ωB97X-D3(BJ) predicts that the reactant complex of the gas-phase oxidative addition CuCp + CH3OH → CuH(CH3O)Cp (singlet) has a length of the O–H bond that is cleaved in the reaction of 0.96 Å, a MBO of the O–H bond that breaks in the reaction of 0.94, a Cu-O bond distance (bond that forms during the reaction) of 1.99 Å, a MBO(Cu–O) for the bond formed during the reaction of 0.38, a Cu-H bond distance (bond that forms during the reaction) of 2.52 Å and a MBO(Cu–H) for the bond formed during the reaction of 0.00.

ωB97X-D3(BJ) predicts that the transition state of the gas-phase oxidative addition Ir(hfac)(CO) + CH3OH → IrH(CH3O)(hfac)(CO) (singlet path; hfac: hexafluoroacetylacetonate) has a r(O–H) for the bond being broken of 1.42 Å, a Mayer bond order (MBO) of the O–H bond being broken of 0.29, a forming Ir–O bond length of 2.03 Å, a MBO of the forming Ir–O bond of 0.66, a forming Ir–H bond length of 1.60 Å and a MBO of the forming Ir–H bond of 0.72.

ωB97X-D3(BJ) predicts that the gas-phase oxidative addition CuCp + H2O → CuHCp(OH) has an O···H separation in the product after cleavage of this bond of 2.39 Å, a MBO of the broken O–H bond in the product of 0.04, a product Cu-O bond length (bond formed by the reaction) of 1.79 Å, a MBO(Cu–O) for the new bond in the product of 1.02, a product Cu-H bond length (bond formed by the reaction) of 1.44 Å and a MBO(Cu–H) for the new bond in the product of 0.79.